Computed values

We ran PBEsol ΔSCF on r²SCAN+rVV10 geometries on a surface Cu atom (bonded to 9 Cu, and to O of the adsorbate; level with the adsorbate-free surface's top heavy atom) beside reacted POCl3 (split into Cl2OP (on Cu) and Cl (on Cu)) on clean (111) surface of copper (at a coverage of 1.14/nm²) (remark: its lab check passed, but had no case like this; other products may be lower) and found that its core-level Cu 2p3/2 binding energy (from the Fermi level, calibrated to one measured line) is 932.52 eV and its core-level Cu 2p3/2 binding-energy shift (relative to the substrate's own line) is -0.29 eV.